## β-Si3N4 in P63/m, Si on N's site next to a vacancy of N, charge 0, on the N site with 3 Si at 1.73 Å and the N site with 3 Si at 1.73 to 1.74 Å, atom: N with 3 Si at 1.76 to 1.77 Å, 2.7 Å from the defect
r2SCAN ΔSCF results
remark: such values missed their lab check
N 1s XPS chemical shift vs. the equivalent site in the defect-free crystal: 0.23 eV
ΔEB(N 1s) relative to the perfect-crystal N site average: 0.34 eV
N 1s initial-state CLS vs. the equivalent site in defect-free bulk: 0.51 eV
screening contribution to the N 1s binding-energy shift with respect to the corresponding site in the pristine crystal: -0.28 eV

## dried a-SiO2 with strained, exposed Si atoms and 1.4 free OH groups per nm², N atom (in C4H12NSi; bonded to 2 C and Si; accepting an H bond from O) of reacted SiH2(NEt2)2 (split into C4H12NSi (on O) and C4H10N (on Si)), coverage 0.69 × 10¹⁴ cm⁻²
PBEsol ΔSCF on r2SCAN+rVV10 geometries results
remark: not checked against measurements; one small patch, and a learned potential made the glass; the surface is metastable, as it has a lower form; other products may be lower
core-level N 1s binding-energy shift (relative to N bonded to 2 C and Si in gaseous SiH2(NEt2)2): 0.63 eV